Simulation summary

WHfO4 (P4/mmm) by PBE -> density of states within about 0.2 eV of the Fermi level 0.694 states/eV per atom
ZnCoSi2As2 (R3m) by PBE -> density of states within about 0.2 eV of the Fermi level 0.489 states/eV per atom